First-principles data

Within TASK, Ga on Hf's site near the interface of amorphous HfO2 on amorphous InGaZn4O7 (6.0 Å into the amorphous HfO2 from interface 2, at a site bonded to 6 O) (remark: one site in one model; shallow levels aren't counted) is found to have a q(EF = E_VBM), a-InGaZn₄O₇ of 1 e and a q at EF = E_CBM of amorphous InGaZn₄O₇ of -1 e.